Computed values

formula	symmetry	theory	electronic density of states near the Fermi level (within about 0.4 eV) [states/eV per atom]
In2GaBSb4	Pmm2, orthorhombic	DFT-PBEsol	0.099